| compound | space group | system | theory | remark | result |
|---|---|---|---|---|---|
| CaCu₇O₁₂(110) | Im3̄ | slab: large | RPBE | relaxed again to a volume 8% larger than its try's | DFT-RPBE OH adsorption energy 0.98 eV; DFT-RPBE OOH adsorption energy 4.08 eV; E_ads(OH) − E_ads(OOH) (RPBE) -3.1 eV |
| Ba₅Ag₆C₃₂(001) | P2/m | - | RPBE | - | DFT-RPBE OH adsorption energy -2.04 eV |
| Mg₂Ir₅ZnB₂(110) | P4/mbm | - | RPBE | - | DFT-RPBE OH adsorption energy -1.25 eV |
| Ge₂₈Sb₃(022̄1) | R3m | - | RPBE | relaxed again to a volume 9% larger than its try's | DFT-RPBE OH adsorption energy -0.38 eV |